| crystal | symmetry | system | functional | remark | surface energy [J/m²] | lab value |
|---|---|---|---|---|---|---|
| α-divanadium pentoxide | Pmmn | (010) surface plane, slab thickness = 11.5 Å | GGA-PBE | doubtful: it includes the strain energy of another functional's geometry | 0.42 | - |
| h-MgO | P63/mmc | (11-20) surface, 8.7 Å film | GGA-PBEsol | - | 1.24 | MgO (Fm-3m): mean surface energy = 1 J/m² (298 K, in vacuum) |
| AuCu | Pmmn | (100) surface plane, slab thickness = 7.0 Å | GGA-PBEsol | - | 1.48 | - |
| TlInP2 | R3m | (11-20) surface plane, slab thickness = 6.4 Å | SevenNet-l3i5 (machine-learned potential) | - | 0.45 | - |
| FeGa | Pm-3m | (110) surface plane, slab thickness = 8.1 Å | r²SCAN | - | 0.65 | - |
| Al | Fm-3m | (001) surface, 16.1 Å film | SCAN | - | 1.08 | Al (Fm-3m): mean surface energy = 1.14 J/m² (in ultra high vacuum or helium) |
| WC-type niobium(III) nitride | - | (11-20) surface plane, slab thickness = 5.8 Å | DFT-LDA | - | 3.35 | - |
| Ni3Ga4 | C2/m | (001) surface plane, slab thickness = 4.6 Å | PET-OMat-S (machine-learned potential) | - | 0.97 | - |
| HfTi3 | P63/mmc | (0001) surface plane, slab thickness = 9.3 Å | DFT-LDA | doubtful: it includes the strain energy of another functional's geometry | 2.08 | - |
| Al5InN6 | P31m | (10-10) surface plane, slab thickness = 4.8 Å | GGA-PBE | - | 2.16 | - |
| ZrGeTe4 | Cmc21 | (110) surface plane, slab thickness = 11.5 Å | MACE-MPA-0 (machine-learned potential) | - | 0.49 | - |
| CdHgZnTe3 | Imm2 | (100) surface, 6.7 Å film | PET-OMAD-S+D3(BJ) (machine-learned potential) | - | 0.48 | - |
| Hg3ZnSe2Te2 | Cm | (010) surface plane, slab thickness = 10.9 Å | Stillinger-Weber (force field) | - | 0.52 | - |
| Au2O3 (gold sesquioxide) | Fdd2 | (010) surface plane, slab thickness = 9.6 Å | r²SCAN | - | 1.42 | - |
| CaCuP | P63/mmc | (11-20) surface plane, slab thickness = 6.0 Å | r²SCAN | - | 1.28 | - |
| PbSn4Se5 | I4/mmm | (100) surface plane, slab thickness = 8.6 Å | GGA-PBE | - | 0.19 | - |
| NiSb2 (nickel diantimonide) | Pnnm | (010) surface plane, slab thickness = 6.3 Å | r²SCAN | - | 0.92 | - |
| RuNiGe2 | P21 | (100) surface plane, slab thickness = 4.8 Å | PBE+rVV10L | doubtful: it includes the strain energy of another functional's geometry | 1.62 | - |
| Mg2NiZnSn2 | R3m | (11-20) surface plane, slab thickness = 6.5 Å | PET-OMat-S (machine-learned potential) | - | 0.80 | - |
| VBGe2 | P3m1 | (11-20) surface plane, slab thickness = 3.6 Å | DFT-LDA | doubtful: it includes the strain energy of another functional's geometry | 0.98 | - |
| PtTe | R-3m | (11-20) surface plane, slab thickness = 4.0 Å | SevenNet-l3i5 (machine-learned potential) | - | 0.78 | - |
| PdSe2 (palladium diselenide) | Pa-3 | (010) surface plane, slab thickness = 6.3 Å | GGA-PBEsol | doubtful: it includes the strain energy of another functional's geometry | 0.48 | - |
| Ag3In | P-3m1 | (10-10) surface plane, slab thickness = 5.2 Å | PET-OMat-S (machine-learned potential) | - | 0.47 | - |
| NaMnP | P4/nmm | (100) surface, 11.1 Å film | GGA-PBEsol | - | 1.16 | - |
| Sr2HfSnO6 | I4/m | (100) surface plane, slab thickness = 5.6 Å | SevenNet-0 (machine-learned potential) | - | 0.92 | - |
| CuGaAsBr | R3m | (11-20) surface plane, slab thickness = 8.1 Å | PET-MAD-S 1.6 (machine-learned potential) | - | 0.44 | - |
| InAlSb2 | R3m | (11-20) surface plane, slab thickness = 9.0 Å | GGA-PBE | doubtful: it includes the strain energy of another functional's geometry | 0.39 | - |
| GeSiO4 | P21/c | (010) surface plane, slab thickness = 6.6 Å | GGA-PBE | - | 0.84 | - |
| Ni3Al4 | C2/m | (001) surface, 13.5 Å film | vdW-DF-cx | doubtful: it includes the strain energy of another functional's geometry | 1.85 | - |
| In2NP | P3m1 | (11-20) surface plane, slab thickness = 5.8 Å | PET-OMAD-S (machine-learned potential) | - | 0.65 | - |
| PbSiC2 | R3m | (11-20) surface, 6.8 Å film | PBEsol+D3(BJ) | doubtful: it includes the strain energy of another functional's geometry | 0.99 | - |
| TiNiSi4 | R-3m | (11-20) surface plane, slab thickness = 5.5 Å | GGA-PBE | doubtful: it includes the strain energy of another functional's geometry | 1.47 | - |